According to MACE-MPA-0 (machine-learned potential), Ba$_2$SrMgSe$_2$S$_2$ (Pm) (periodic 1/1 multilayer) has a Γ-point frequency of the computational cell's topmost phonon branch of 226.1 cm⁻¹.